Calculated properties

[HSE06 hybrid DFT] CuSbSe in Pnma, orthorhombic, Vac_Sb^0 center, relative to the pure elements, supercell of 24 atoms (remark: doubtful: it includes the strain energy of another functional's geometry): ΔE_f = 1.79 eV